Computed values

Formula, Symmetry, System, Method, Remark, Result
1T-NbSe2, -, "yttrium incorporated on the niobium sublattice, substituted fraction x = 1/9", OFR2, -, D(E) averaged from about 0.4 eV below to about 0.4 eV above E_F 0.543 states/eV per atom
Cu11Sb3, Pm, -, DFT-PBEsol, -, D(E) averaged from about 0.4 eV below to about 0.4 eV above E_F 0.242 states/eV per atom
AuCu3, P63/mmc, "Ag substituting for Cu, 1 in 18", DFT (LDA), -, D(E) averaged from about 0.4 eV below to about 0.4 eV above E_F 0.300 states/eV per atom
HfZr2NbTe8, "P-1, no. 2", "neutral tellurium-site vacancy (site 2 of 4), 24 atoms per supercell", DFT (r2SCAN), -, D(E) averaged from about 0.4 eV below to about 0.4 eV above E_F 0.391 states/eV per atom
Pd13Au3, Amm2, "Zn substituting for Pd (site 1 of 7), 1 in 26", hybrid DFT (HSE06), -, D(E) averaged from about 0.4 eV below to about 0.4 eV above E_F 0.906 states/eV per atom
Fe9O10, "P-1, no. 2", "neutral oxygen-site vacancy (site 4 of 5), 38 atoms per supercell", hybrid DFT (HSE06), not the ground state, D(E) averaged from about 0.4 eV below to about 0.4 eV above E_F 0.027 states/eV per atom; degree of spin polarisation around E_F -99.74 %; total magnetic moment per cell 74 μB; maximum local spin moment 3.996 μB
TiNiSi-type LaPdSn, -, "zirconium incorporated on the lanthanum sublattice, substituted fraction x = 1/8", hybrid DFT (HSE06), -, D(E) averaged from about 0.4 eV below to about 0.4 eV above E_F 0.506 states/eV per atom
Zr6AgGa, "Pm-3, no. 200", -, DFT (r2SCAN), -, D(E) averaged from about 0.4 eV below to about 0.4 eV above E_F 0.904 states/eV per atom
TiMo3S2Te6, "Pm, no. 6", -, r2SCAN+rVV10, -, D(E) averaged from about 0.4 eV below to about 0.4 eV above E_F 0.359 states/eV per atom
FeNbGe2, "P4/nmm, no. 129", "titanium incorporated on the niobium sublattice, substituted fraction x = 1/8", r2SCAN+rVV10, -, D(E) averaged from about 0.4 eV below to about 0.4 eV above E_F 0.363 states/eV per atom; degree of spin polarisation around E_F -29.58 %; total magnetic moment per cell 23.26 μB; maximum local spin moment 2.882 μB
L10 AuCu, P4/mmm, "Li substituting for Au, 1 in 16", r2SCAN+D3(BJ)+SOC, -, D(E) averaged from about 0.4 eV below to about 0.4 eV above E_F 0.287 states/eV per atom
Co2Ni2Ru3, Cm, -, hybrid DFT (HSE06), -, D(E) averaged from about 0.4 eV below to about 0.4 eV above E_F 0.529 states/eV per atom; degree of spin polarisation around E_F -15.25 %; maximum local spin moment 2.112 μB
B2 CaPd, -, -, r2SCAN+rVV10, -, D(E) averaged from about 0.4 eV below to about 0.4 eV above E_F 0.343 states/eV per atom
alpha-Sn, "Fd-3m, no. 227", "substitutional ruthenium, substituted fraction x = 1/32", DFT (r2SCAN), -, D(E) averaged from about 0.4 eV below to about 0.4 eV above E_F 0.157 states/eV per atom
Sc3Cu2Al7, "C2/m, no. 12", "silicon incorporated on the aluminum sublattice (6-fold site), substituted fraction x = 1/21", hybrid DFT (HSE06), -, D(E) averaged from about 0.4 eV below to about 0.4 eV above E_F 0.299 states/eV per atom
CaNiGa4, "Pmma, no. 51", "gold incorporated on the nickel sublattice, substituted fraction x = 1/4", optB88-vdW, -, D(E) averaged from about 0.4 eV below to about 0.4 eV above E_F 0.346 states/eV per atom
HfNb2B4, "Immm, no. 71", "carbon incorporated on the boron sublattice (9-fold site), substituted fraction x = 1/20", DFT-PBEsol, -, D(E) averaged from about 0.4 eV below to about 0.4 eV above E_F 0.200 states/eV per atom
YCuZnAl2, "I4mm, no. 107", -, DFT-PBEsol, "doubtful: the average over energy may be far from the value at the Fermi level itself, and can even change the other way", D(E) averaged from about 0.4 eV below to about 0.4 eV above E_F 0.396 states/eV per atom
Ni5Sb2, "P-1, no. 2", -, HISS, -, D(E) averaged from about 0.4 eV below to about 0.4 eV above E_F 0.423 states/eV per atom
CoPt3Ni4, "Cm, no. 8", "lead incorporated on the platinum sublattice (site 3 of 3), substituted fraction x = 1/12", hybrid DFT (HSE06), -, D(E) averaged from about 0.4 eV below to about 0.4 eV above E_F 0.296 states/eV per atom; degree of spin polarisation around E_F -25.21 %; total magnetic moment per cell 27.14 μB; maximum local spin moment 2.277 μB
SrZnGa, "P6_3/mmc, no. 194", -, DFT-PBEsol, -, D(E) averaged from about 0.4 eV below to about 0.4 eV above E_F 0.635 states/eV per atom
BaAg2Al, P63/mmc, "In substituting for Ag, 1 in 16", r2SCAN+SOC, -, D(E) averaged from about 0.4 eV below to about 0.4 eV above E_F 0.518 states/eV per atom
MgYCu, "C2/m, no. 12", "silver incorporated on the magnesium sublattice, substituted fraction x = 1/12", hybrid DFT (HSE06), -, D(E) averaged from about 0.4 eV below to about 0.4 eV above E_F 0.559 states/eV per atom
Ca3Pd9B2Ge, "P-3, no. 147", "lanthanum incorporated on the calcium sublattice (12-fold site), substituted fraction x = 1/9", HSE03, -, D(E) averaged from about 0.4 eV below to about 0.4 eV above E_F 0.292 states/eV per atom
Cu3InO6, "C2/m, no. 12", -, DFT-PBEsol, -, D(E) averaged from about 0.4 eV below to about 0.4 eV above E_F 0.616 states/eV per atom; degree of spin polarisation around E_F 0.46 %; maximum local spin moment 0.202 μB
FePt2Cu, "Pmmm, no. 47", "nickel incorporated on the iron sublattice, substituted fraction x = 1/8", DFT (r2SCAN), -, D(E) averaged from about 0.4 eV below to about 0.4 eV above E_F 0.520 states/eV per atom; degree of spin polarisation around E_F 2.85 %; total magnetic moment per cell 2.821 μB; maximum local spin moment 3.527 μB
rocksalt LaS, "Fm-3m, no. 225", -, DFT (r2SCAN), -, D(E) averaged from about 0.4 eV below to about 0.4 eV above E_F 0.496 states/eV per atom
MoAlB4, "Immm, no. 71", "carbon incorporated on the boron sublattice, substituted fraction x = 1/16", hybrid DFT (HSE06), -, D(E) averaged from about 0.4 eV below to about 0.4 eV above E_F 0.221 states/eV per atom
orthorhombic Cu2GeSe3, -, -, vdW-DF-C09, -, D(E) averaged from about 0.4 eV below to about 0.4 eV above E_F 0.187 states/eV per atom
Ag3Zn3Al2, "C2/m, no. 12", -, DFT-PBEsol, -, D(E) averaged from about 0.4 eV below to about 0.4 eV above E_F 0.251 states/eV per atom
CoCu7, P21/m, -, DFT-PBEsol, -, D(E) averaged from about 0.4 eV below to about 0.4 eV above E_F 0.552 states/eV per atom; degree of spin polarisation around E_F -36.41 %; VRH shear modulus G 61.36 GPa; VRH Young's modulus 164.8 GPa; maximum local spin moment 1.406 μB; ν (Hill average) 0.343
NaIrPb2O6, R3, "neutral Pb-on-Na antisite, 40-atom cell", DFT (r2SCAN), -, D(E) averaged from about 0.4 eV below to about 0.4 eV above E_F 0.358 states/eV per atom